Simulation summary

Formula & Symmetry & Theory & Colour parameter L* & CIELAB a* & CIELAB b* & Chroma in the CIE L*a*b* colour space \\
\hline
Ca4AuInN2 & Amm2 & r2SCAN & 67 & 1 & -5 & 5 \\